First-principles data

A (010)-oriented surface of La1 O1 Se2 V1 (C2/m, monoclinic) (3.9 Å thick layer) was studied in DFT (r2SCAN), where its surface energy σ equals 0.48 J m-2.
Within TASK, a (100)-oriented surface of Ir1 Si3 Th1 (I4mm, tetragonal) (6.4 Å thick layer) is found to have an E_vac − E_F of 3.83 eV.
A sheet of HfZr3Se8 (R-3m) (3 layers) was studied in HSE06+D3, where its mean distance to the closest neighbouring atom equals 2.670 Å, its thickness between the outermost atoms equals 16.00 Å and its mean layer spacing equals 6.433 Å.
La3 O12 Ti4 (Amm2, orthorhombic) was studied in DFT-PBEsol, where its density of states within about 0.4 eV of the Fermi energy equals 0.242 states/eV per atom.
A sheet of Ge1 I2 (P63mc, hexagonal) (4-layer stack) was studied in rev-vdW-DF2 (remark: doubtful), where its valence band maximum below the vacuum level equals 5.81 eV.
Within PBEsol+U, elpasolite Cs2NaUCl6 is found to have a largest atomic spin magnetic moment of 2.955 Bohr magnetons.
Within DFT-PBEsol, Ba1 Ga6 Mg2 (Immm, orthorhombic) (remark: without LO-TO splitting) is found to have an ω_max(Γ) of 308 cm^-1.
Within HSE06+D3, As1 Ga1 Si1 Te1 (P3m1, trigonal) is found to have a calculated smallest valence-to-conduction band gap at the same k-point of 1.023 eV.
The (001) surface of WNiSi (Pnma) (3.5 Å film) was studied in DFT-PBEsol, where its surface energy σ equals 2.63 J m-2.
Substitutional silicon on the germanium site (Si_Ge) (7-fold site) in Al6 Ge4 Pt1 Y2 (R-3m, rhombohedral) (1 out of 16) was studied in PET-OMat-S (machine-learned potential), where its substitutional energy equals 0.19 eV.
Within hybrid DFT (HSE06), the (100) surface of KLiS (P4/nmm) (8.5 Å film) is found to have an electron affinity of 1.31 eV.
Within DFT (r2SCAN), substitutional lead on the silver site (Pb_Ag) (next to 8 Ag, 2 Al and 2 In) in ordered Ag3In0.5Al0.5 (P4/mmm, tetragonal) (1 out of 24) is found to have a substitutional energy of 0.82 eV.
Ge2 Pt1 Ti2 (P4/mbm, tetragonal) was studied in BLYP, where its density of states within about 0.4 eV of the Fermi energy equals 0.743 states/eV per atom.
Within r2SCAN+rVV10, a sheet of Bi2Sb4STe8 (Cm) (2 layers) is found to have an electron affinity of 4.47 eV.
Br2 Cl2 Mg1 Rb2 (I4/mmm, tetragonal) was studied in PET-MAD-S 1.6 (machine-learned potential), where its elastic constant C44 equals 6.89 GPa, its ν_H equals 0.274, its longitudinal wave speed c_L in a polycrystal equals 3.337 km/s, its transverse sound velocity v_t of the polycrystalline aggregate equals 1.862 km/s and its elastic Debye temperature θ_D equals 196.8 K.
A (100)-oriented surface of C2 N1 Ti6 (P42/mnm, tetragonal) (9.9 Å thick layer) was studied in DFT (LDA) (remark: doubtful: it includes the strain energy of another functional's geometry), where its surface energy σ equals 3.23 J m-2.
Within HSE06+D3(BJ), substitutional iodine on the tellurium site (I_Te) (next to 3 W) in ordered W0.5Mo0.5SeTe (Pmm2, orthorhombic) (1 out of 8) is found to have a calculated largest energy gap near the Fermi level of 0.770 eV and a calculated energy of the lowest unoccupied state relative to the highest occupied state of 0.000 eV.
Within DFT (r2SCAN), substitutional zirconium on the iron site (Zr_Fe) (next to 4 Fe and 4 Si) in gupeiite (Fe3Si) (1 out of 24) is found to have a substitutional energy of 0.84 eV.
A (010) film of B4 Mn1 (thickness of about 11 Å, with substitution of the outermost B by C) was studied in hybrid DFT (HSE06), where its calculated E_g equals 0.00 eV.
Within r2SCAN+D3(BJ), a neutral hydrogen interstitial defect (H_i) in Mo1 Nb2 S8 Zr1 (Imm2, orthorhombic) (24 atoms per supercell) (remark: doubtful: the cells may be in different spin or electronic states, so their differences needn't come from the stated change) is found to have a density of states within about 0.4 eV of the Fermi energy of 0.397 states/eV per atom, a spin polarization near the Fermi level of -6.28 %, a total spin moment per cell of 1.938 Bohr magnetons and a largest atomic spin magnetic moment of 0.446 Bohr magnetons.
Substitutional silver on the iridium site (Ag_Ir) (site 2 of 3) in Ir5 Pt1 W2 (Amm2, orthorhombic) (1 out of 20) was studied in SevenNet-l3i5 (machine-learned potential), where its substitutional energy equals 1.94 eV.
Br5 Cl1 Cs2 Ir1 (I4mm, tetragonal) was studied in DFT-PBEsol, where its mean atomic volume equals 31.9 Å^3/atom.
A neutral lithium interstitial defect (Li_i) in ordered VW0.5Mo0.5S4 (P-6m2, hexagonal) (vs. pure elements, 36 atoms/cell) was studied in HSE06+D3(BJ) (remark: doubtful: it includes the strain energy of another functional's geometry), where its ΔE_f equals -2.20 eV.
Br1 I1 Sc1 (P21/m, monoclinic) was studied in r2SCAN+D3(BJ), where its density of states within about 0.2 eV of the Fermi energy equals 0.665 states/eV per atom.
Al4 Mg1 Y1 (P-3m1, trigonal) was studied in DFT (LDA) (remark: doubtful: it includes the strain energy of another functional's geometry), where its E_form equals -0.29 eV per atom.
A (110)-oriented surface of Pt1 Ta2 (I4/mmm, tetragonal) (9.9 Å thick layer) was studied in DFT (r2SCAN), where its surface energy σ equals 2.90 J m-2.
zircon-type YVO4 was studied in DFT (r2SCAN), where its average electron effective mass equals 1.19 m_e.
Within vdW-DF2, a (100) film of Bi1 Ge2 Hf1 O8 (thickness of about 10 Å, with substitution of the outermost O by S) (remark: doubtful) is found to have a density of states within about 0.2 eV of the Fermi energy of 0.238 states/eV per atom.
FeCo2Ni2 (R3m) was studied in DFT (r2SCAN), where its mean atomic volume equals 10.9 Å^3/atom.
Within DFT-PBEsol, C54 TiSi2 is found to have a density of states within about 0.4 eV of the Fermi energy of 0.361 states/eV per atom.
Within MS-B86bl, Ba1 Ge2 Rh3 (P6/mmm, hexagonal) (remark: doubtful) is found to have a density of states within about 0.4 eV of the Fermi energy of 0.369 states/eV per atom.
Within BEEF-vdW, Ag2 Cu1 S4 Sn1 (I-4, tetragonal) is found to have a density of states within about 0.4 eV of the Fermi energy of 0.629 states/eV per atom.